Computed values

[r2SCAN+D3(BJ)] Mo3ReSe8 (space group Imm2), substitutional As impurity at the Se site (site 4 of 4), 1 in 16: substitution energy = 0.06 eV
[MACE-MPA-0 (machine-learned potential)] ScTa2Fe9 (space group C2/m), Nb substituting for Ta, 1 in 6: substitution energy = 0.12 eV
[hybrid DFT (HSE06)] zeta-Cu10Sn3 (space group P63/m), substitutional Au impurity at the Cu site (site 1 of 4), 1 in 20: substitution energy = -0.05 eV
[DFT-PBEsol] In2Ge2O7 (indium digermanate) (space group Fd-3m), substitutional Ca impurity at the In site, 1 in 8: substitution energy = -1.99 eV
[BEEF-vdW] ZrTi2Pt3Si3 (space group P3m1), As substituting for Si (site 1 of 3), 1 in 12: substitution energy = 0.93 eV
[DFT (LDA)] orthorhombic magnesium germanium nitride (space group Pna21), substitutional Cd impurity at the Ge site, 1 in 8 (remark: doubtful: it includes the strain energy of another functional's geometry): substitution energy = 5.33 eV
[PET-OMat-S (machine-learned potential)] Sr3PtPd8 (space group C2/m), substitutional Cd impurity at the Pd site (7-fold site), 1 in 24: substitution energy = -0.29 eV
[TM] angelellite (Fe4As2O11) (space group P-1), Mn substituting for Fe (site 2 of 2), 1 in 8 (remark: not the ground state; doubtful: it includes the strain energy of another functional's geometry): substitution energy = -1.38 eV
[hybrid DFT (HSE06)] TaV2Ga (space group P4/mmm), Si substituting for Ga, 1 in 8: substitution energy = -0.72 eV
[DFT (LDA)] Cs2GeAs2 (space group Ibam), substitutional Se impurity at the As site, 1 in 12 (remark: doubtful: it includes the strain energy of another functional's geometry): substitution energy = -0.45 eV
[hybrid DFT (HSE06)] ilmenite-type calcium metastannate, substitutional Ti impurity at the Sn site, 1 in 8: substitution energy = -4.44 eV
[BLYP] SiC2N4 (space group Pn-3m), substitutional Ag impurity at the Si site, 1 in 4 (remark: doubtful: it includes the strain energy of another functional's geometry): substitution energy = 7.59 eV
[hybrid DFT (HSE06)] Ba2GaBi5 (space group I4mm), substitutional In impurity at the Ga site, 1 in 4: substitution energy = -0.59 eV
[WC] MgZnSeTe (space group R3m), substitutional Sb impurity at the Se site, 1 in 7 (remark: doubtful: it includes the strain energy of another functional's geometry): substitution energy = 3.19 eV
[DFT (r2SCAN)] WPt6Ag (space group P4/mmm), substitutional Li impurity at the Ag site, 1 in 4: substitution energy = -1.52 eV
[optB86b-vdW] GeBi2Te4 (space group R-3m), substitutional Si impurity at the Bi site, 1 in 8 (remark: doubtful: it includes the strain energy of another functional's geometry): substitution energy = 1.10 eV
[hybrid DFT (HSE06)] V15Ru (space group Pm-3m), substitutional Cr impurity at the vanadium site (site 4 of 4), 1 in 30 (remark: doubtful: it includes the strain energy of another functional's geometry): substitution energy = 0.81 eV
[hybrid DFT (HSE06)] CrGaSe3 (space group Cc), substitutional Pb impurity at the Cr site, 1 in 6 (remark: doubtful: it includes the strain energy of another functional's geometry): substitution energy = 2.06 eV
[r2SCAN+SOC] CaPtAl4 (space group P21/m), substitutional Zn impurity at the Al site (4-fold site), 1 in 16 (remark: doubtful: it includes the strain energy of another functional's geometry): substitution energy = 0.60 eV
[r2SCAN+D3(BJ)] Cu2ZnSnS4 (space group I-42m), Be substituting for Zn, 1 in 4: substitution energy = -0.23 eV
[hybrid DFT (HSE06)] ZrInSeS (space group R3m), substitutional W impurity at the Zr site, 1 in 7 (remark: doubtful: the cells may differ in a second way, such as a distortion that only some of them made, so their differences needn't come from the stated change): substitution energy = 3.35 eV
[r2SCAN+D3(BJ)] ZrPtSe2Te2 (space group P3m1), Bi substituting for Se (next to 3 Zr), 1 in 8: substitution energy = 2.31 eV
[MACE-MPA-0 (machine-learned potential)] 1T-titanium(IV) selenide, substitutional Mo impurity at the Ti site, 1 in 9 (remark: doubtful: it includes the strain energy of another functional's geometry): substitution energy = 1.87 eV
[r2SCAN+SOC] Sr2Pd3AuGa4 (space group P-4m2), substitutional Cd impurity at the Ga site (site 1 of 3), 1 in 16 (remark: doubtful: it includes the strain energy of another functional's geometry): substitution energy = 0.45 eV
[DFT-PBEsol] Yb2MnSe4 (space group I41/amd), substitutional Cr impurity at the Mn site, 1 in 4 (remark: doubtful): substitution energy = 0.25 eV
[DFT-PBEsol] Ta10Ge5Si (space group F222), Zr substituting for Ta (4-fold site), 1 in 20: substitution energy = -0.33 eV
[DFT-PBEsol] Ca5Ir3O12 (space group P-62m), substitutional Cl impurity at the O site (4-fold site), 1 in 24: substitution energy = 1.53 eV
[DFT-PBEsol] β-MgMoO4 (space group C2/m), Zn substituting for Mo (site 2 of 2), 1 in 4 (remark: doubtful: the cell isn't fully relaxed): substitution energy = 10.88 eV
[DFT (r2SCAN)] MnIr3Al2 (space group P4/mmm), substitutional Pb impurity at the Al site, 1 in 8: substitution energy = 4.63 eV
[DFT (r2SCAN)] LiCdBO3 (space group P-6), Ga substituting for Cd, 1 in 6: substitution energy = 0.68 eV
[TM] Mg2Sc3Pt3 (space group P63/mcm), substitutional Ir impurity at the Pt site, 1 in 12 (remark: doubtful: it includes the strain energy of another functional's geometry): substitution energy = 0.76 eV
[OFR2] wurtz-stannite Ag2CdSiS4, substitutional Bi impurity at the Si site, 1 in 4 (remark: doubtful: it includes the strain energy of another functional's geometry): substitution energy = 2.49 eV